DFT results

Compound, Space group, Method, net magnetic moment μ [μB per atom]
Co(BF4)F, "C2/c, #15", r2SCAN+U, 0.00
RuBeP, "F-43m, #216", r2SCAN, 0.00
BiCuS2, Pnma, HSEsol, 0.00
SrTi(PO4)2, "C2/m, #12", r2SCAN, 0.00
Hf2Ru3RhSi2, "Pn-3m, #224", PBE, 0.00
LaTiNbO6, "C2, #5", PBE, 0.00
CrNb3Se6, P6322, PBE, 0.30
Y2Co2H7, C2/m, r2SCAN, 0.00
Cu4FeS12, "P2/m, #10", PBE, 0.00
AcCl2F, "P63/mmc, #194", r2SCAN, 0.00
CuF2, "Pbcn, #60", r2SCAN+D4, 0.00
RbFeSiO4, "Cm, #8", PBE, 0.00
YFe2O6, P-31m, r2SCAN+U, 0.00
SrAlSiH, "P3m1, #156", r2SCANh, 0.00
KOs2O6, "P-31m, #162", LDA, 0.00
FeN, "Fm-3m, #225", r2SCAN, 0.00